Q: What does r2SCAN give for a (213̄1) slab of yttrium zirconium oxide (Y₆ZrO₁₂) in R3̄, No. 148 (terminated by 2 O (out of 3 O), with O, 2 O, Y, Y, Y₂Zr, Y, Y, 2 O, O, 3 O and 3 O beneath and, on the other side, terminated by O (out of 3 O), with 3 O and O beneath)?
A: The average surface energy of the two slab faces is 0.84 J/m2, the E − E_VBM of occupied surface states is 0.37 eV and the azimuthally averaged mean surface stress (tensile > 0) is 1.0 N/m.

Task: estimate the HSE06 result for a Br-for-Se substitution in Sc₂Se₂S in C2/m, No. 12.
Answer: ε(+/0) − Ev 1.52 eV and donor ionization energy (+/0) 0.01 eV

Task: estimate the r2SCAN with HSE06 band edges result for a F-for-Se substitution in SrCuScSe₂S in Cmcm, No. 63 (in the growth that favours it most).
Answer: formation energy at the VBM for charge state +1 0.68 eV, formation energy at the VBM for charge state 0 2.27 eV and formation energy at the VBM for charge state -1 4.59 eV

Q: What does r2SCAN on a learned potential's paths give for Ba vacancy (V_Ba) diffusion in orthorhombic Ba₂In₂O₅ (ion charge: 2, path: the easiest that leads in all three directions)?
A: The Em (3D) is 2.48 eV.

Experiment gives CdTe (F-43m) a defect level above the valence band of 58 meV (for Li, acceptor, Cd site, photoluminescence) and a defect level above the valence band of 58 meV (for Li, shallow acceptor, Cd site).
Task: estimate the HSE06 result for Li on Cd's site in wurtzite CdTe in P63mc.
Answer: acceptor ionization energy (0/-) 0.07 eV and Ec − ε(0/-) 1.54 eV

Task: estimate the r2SCAN+rVV10 with HSE06 band edges result for a N-for-Se substitution in bismuth indium selenide (BiInSe₃) in R3m, No. 160 (site 3a at 0 0 0.39, in the growth that favours it most).
Answer: defect formation energy at mid-gap 2.72 eV

Task: estimate the HSE06 result for N interstitial migration in rock-salt MgO (q = +1, unpaired electrons: 2).
Answer: E_mig for 3D diffusion 2.65 eV

Task: estimate the r2SCAN with HSE06 band edges result for indium gallium nitride (InGa₃N₄) in P3m1, No. 156.
Answer: p-type pinning energy E_pin(p) − E_VBM 1.11 eV and n-type pinning energy below the conduction band minimum -1.50 eV

Task: estimate the HSE06 result for a pair made of a H interstitial defect and a H interstitial defect in 4H-SiC.
Answer: total magnetization for charge state q = +2 0 Bohr magnetons, total magnetization for charge state q = 0 0 Bohr magnetons and total magnetization for charge state q = -2 0 Bohr magnetons

Task: estimate the r2SCAN result for NiScON(1 1 0) in P4/mmm, No. 123 (NiScON-terminated, with NiScON beneath).
Answer: shift of the outer Ni atoms toward the vacuum, relative to the slab midplane -0.14 Å, shift of the outer O atoms toward the vacuum, relative to the slab midplane -0.09 Å, shift of the outer N atoms toward the vacuum, relative to the slab midplane -0.03 Å and shift of the outer Sc atoms toward the vacuum, relative to the slab midplane -0.04 Å

Task: estimate the r2SCAN+rVV10 with HSE06 band edges result for a Cs monovacancy in cesium copper sulfide (CsCuS₄) in P2₁2₁2₁, No. 19 (remark: further charges may be stable).
Answer: acceptor ionization energy (0/-) 0.26 eV and Ec − ε(0/-) 2.59 eV

Task: estimate the r2SCAN result for a (101̄1) slab of palladium telluride (PdTe) in R3m, No. 160 (Te-terminated, with Pd beneath).
Answer: electron work function 4.90 eV

Q: What does HSE06 give for the (100) surface of PbS3 in P21/m (ending in Pb over S, from the bulk band edges)?
A: The ionisation energy is 4.90 eV.

Task: estimate the HSE06 result for a random alloy of Zn0.25Mg0.75Al2O4 in Fd-3m.
Answer: bandgap calculated with spin–orbit coupling (SOC) 6.76 eV, calculated Eg^dir 6.80 eV and calculated band gap bowing parameter 0.65 eV

Task: estimate the r2SCAN with HSE06 band edges result for Hg on Cu's site in CuHg2GaS4 in I-4.
Answer: ε(+/0) − Ev 0.97 eV and donor ionization energy (+/0) 0.00 eV

Q: What does r2SCAN with HSE06 band edges give for a Mg-for-Ca substitution in anhydrite II (CaSO₄)?
A: The number of unpaired electrons in the +1 charge state is 1, the number of unpaired electrons in the 0 charge state is 0.00 and the number of unpaired electrons in the -2 charge state is 0.00.